DFT results

Q: What does HSE06+D3 give for nitrogen oxychloride [Cm]?
A: The formation enthalpy is 0.04 eV/atom.

Task: estimate the PBE result for potassium dithioferrate [C2/c].
Answer: formation enthalpy -0.86 eV/atom

Task: estimate the r2SCAN+U result for sarcopside-type nickel orthophosphate.
Answer: formation enthalpy -2.00 eV/atom

Q: What does r2SCAN give for MgRhAs [P63/mmc]?
A: The formation enthalpy is -0.45 eV/atom.

Q: What does r2SCAN give for ordered SrTe<sub>0.2</sub>S<sub>0.8</sub> [I4/mmm]?
A: The formation enthalpy is -2.32 eV/atom.

Q: What does r2SCAN+rVV10 give for CsCoFeTe<sub>3</sub> [Ama2]?
A: The formation enthalpy is -0.44 eV/atom.

Q: What does r2SCAN+rVV10 give for Rb2Ag2ZrS4 [C222]?
A: The formation enthalpy is -1.19 eV/atom.

Task: estimate the optB86b-vdW result for paraelectric SbSI [Pnma].
Answer: formation enthalpy -0.36 eV/atom
Experimentally, SbSI (phase not stated) has a formation enthalpy of -25.4 kcal/mol (vapour pressure measurement).

Q: What does r2SCAN give for Rb<sub>2</sub>AgHgF<sub>6</sub> [I4/m]?
A: The formation enthalpy is -2.11 eV/atom.

Q: What does r2SCAN give for NaTl2CuCl5 [C2/c]?
A: The formation enthalpy is -1.20 eV/atom.

Task: estimate the r2SCAN result for LiYbAlF6 [P-31c].
Answer: formation enthalpy -3.78 eV/atom

Task: estimate the r2SCAN+rVV10 result for RbNiO2 [Pmmn].
Answer: formation enthalpy -1.20 eV/atom

Q: What does PBE give for LiRhF<sub>6</sub> [R-3]?
A: The formation enthalpy is -1.84 eV/atom.

Task: estimate the HSE06 result for NaLiCoS<sub>2</sub> [P3m1].
Answer: formation enthalpy -1.16 eV/atom

Task: estimate the r2SCAN result for K<sub>2</sub>ZnPtF<sub>6</sub> [Fm-3m].
Answer: formation enthalpy -2.29 eV/atom

Q: What does r2SCAN give for CaHgZrF<sub>6</sub> [F-43m]?
A: The formation enthalpy is -3.56 eV/atom.